First-principles data

formula & symmetry & method & remark & single-crystal elastic constant C33 [GPa] & single-crystal elastic constant C44 [GPa] & ν$_{VRH}$ & polycrystalline longitudinal elastic wave velocity v$_l$ [km/s] & transverse elastic wave velocity in the polycrystal [km/s] & θ$_D$ from elastic constants [K] \\
\hline
BaMgS$_2$O$_8$ & R$\bar{3}$ & PBEsol & - & 66.11 & 39.54 & 0.239 & 5.115 & 2.996 & 425.1 \\
Ti$_3$W$_2$V & P4/mmm & HSE06 & not the ground state; doubtful: it relaxed to a cell whose proportions differ from the given one's by over 8% & 302.9 & 17.36 & 0.394 & 4.897 & 2.046 & 275.2 \\